DFT results

Compound	Case	Theory	Remark	Largest free energy barrier at 25 °C measured from the reactants or any preceding minimum [kJ/mol]	per-bond log10 TST rate (rate in s⁻¹) for 1 M etchant at T = 25 °C
Sn–O bond cleavage by F⁻ in the tin silicate cluster model SnF3-OSi(OH)3 in aqueous solution	3 further explicit waters, etchant at 1 mol/L, a path on which the metal first binds the new group	r2SCAN-D4/SMD//B3LYP-D4	this method missed its lab check; rough, as its top isn't a saddle; the metal has fewer neighbors than in many solids, so may react far more easily than its film; the metal may hold too few waters; ωB97M-V's barriers on metals are below measured ones; forms with a further bridge, which can be much lower, were left out	69.0	0.7